{"compound": "W_Ir in IrSi(011) (Si-terminated, site depth 0.8 Å)", "system": "indexed with b < a < c", "method": "BEEF-vdW on rescaled rev-vdW-DF2 geometries", "remark": "the same calculation in rev-vdW-DF2 missed its lab check on pure metals", "substitution energy (W taken from solid W, Ir returned to solid Ir) [eV]": 2.05, "segregation energy (from the like site 3.5 Å deep, negative if this site is favored) [eV]": 0.32}
{"compound": "W in place of one Ni atom 0.1 Å below the Ni/Si-terminated NiSi(010) surface", "system": "axes b < a < c", "method": "rev-vdW-DF2", "remark": "this method missed its lab check on pure metals", "substitution energy (W taken from solid W, Ni returned to ferromagnetic solid Ni) [eV]": 2.11, "segregation energy (from the like site 5.0 Å deep, negative if this site is favored) [eV]": -0.08}
{"compound": "substitutional Cl at a top-layer Si site of the Si/Ti-terminated Ti₅Si₃(0001) surface", "method": "BEEF-vdW on rescaled rev-vdW-DF2 geometries", "remark": "the same calculation in rev-vdW-DF2 missed its lab check on pure metals; metastable, as the impurity lies lower away from the site", "substitution energy (Cl taken from gaseous HCl minus ½ H2, Si returned to solid Si) [eV]": -0.47, "segregation energy (from the like site 5.1 Å deep, negative if this site is favored) [eV]": -2.91}
{"compound": "Mo in place of one Ir atom 0.7 Å below the stepped Ir(211) surface", "method": "rev-vdW-DF2", "remark": "this method missed its lab check on pure metals", "substitution energy (Mo taken from solid Mo, Ir returned to solid Ir) [eV]": -0.97, "segregation energy (from the like site 4.6 Å deep, negative if this site is favored) [eV]": 0.15}